Calculated properties

## Ba2HgSbBi in Cmc21, +1.5% biaxial strain in the (001) plane
HSE12 results
calculated Eg: 0.38 eV

## ordered Hf0.5Zr0.5S0.25Se1.75 in #156, -1.5% (0001) biaxial strain
r²SCAN+rVV10 results
cell volume per atom: 24.5 Å³ per atom

## Y4FeRuCo2 in #6, +0.75% (010) biaxial strain
DFT-r2SCAN results
total magnetic moment per atom: 0.37 μB per atom

## FeCo3 in #194
DFT-HSE06 results
ΔHf: -0.15 eV atom⁻¹

## ordered HgS0.25Te0.75 in #215, -0.75% (001) biaxial strain
GAM results
strain energy: 0.473 meV per atom
direction-averaged in-plane stress σip (positive for tension): -0.234 GPa

## HfTaMo2Ge2 in #99
PET-OMAD-S (machine-learned potential) results
remark: without LO-TO splitting
highest Γ-point phonon frequency: 264 cm⁻¹

## TiVPt14 in #44
DFT-PBEsol results
density of electronic states g(E) within roughly 0.4 eV on either side of the Fermi level: 1.228 states/eV per atom
spin polarisation near the Fermi level: 3.80 %
maximum atom-resolved spin moment: 0.325 μB

## TaNb2Ni2Al7 in #8
DFT-r2SCAN results
shortest Al–X distance (X in the first shell): 2.594 Å
longest Al bond length in the first coordination shell: 3.018 Å

## ScGa in #62
DFT-r2SCAN results
bulk modulus B: 85 GPa

## ScPd6Bi in #123
SevenNet-l3i5 (machine-learned potential) results
arithmetic mean of the Voigt and Reuss shear moduli: 43.40 GPa
Hill-averaged Young's modulus: 118.3 GPa
c11: 213.7 GPa
c12: 93.43 GPa
c13: 123.5 GPa
c33: 184.2 GPa

## Rh2NiCu5 in #12
DFT-PBEsol results
density of electronic states g(E) within roughly 0.2 eV on either side of the Fermi level: 0.891 states/eV per atom
spin polarisation near the Fermi level: -11.68 %
maximum atom-resolved spin moment: 0.210 μB

## Ta3Hf3GeSi2 in #189
PET-OMat-S (machine-learned potential) results
arithmetic mean of the Voigt and Reuss shear moduli: 78.18 GPa
Hill-averaged Young's modulus: 202.9 GPa
c11: 273.4 GPa
c12: 111.5 GPa
c13: 123.9 GPa
c33: 241.7 GPa

## LaYLiAl in #99
DFT-r2SCAN results
density: 4.063 g/cm^3
⟨dNN⟩: 3.182 Å
lattice parameter a: 3.668 Å
length of lattice vector c: 7.950 Å
mean distance d_avg of the 13 nearest atoms from the Li site: 3.475 Å

## NaCdCl3 in R-3
MACE-MPA-0 (machine-learned potential) results
ΔHf: -1.50 eV atom⁻¹

## Co2PtSiGe in Amm2, at 4 GPa
PBEsol+DMFT results
largest local d moment surviving at long times in the paramagnet: 0.398 μB
maximum equal-time d-shell moment: 1.439 μB
quasi-particle mass in units of the bare band mass: 1.680

## NiAg8In5 in #38
DFT-r2SCAN results
lattice parameter a: 4.603 Å
unit-cell edge length b: 3.110 Å
length of lattice vector c: 36.34 Å
density: 9.547 g/cm^3
⟨dNN⟩: 2.856 Å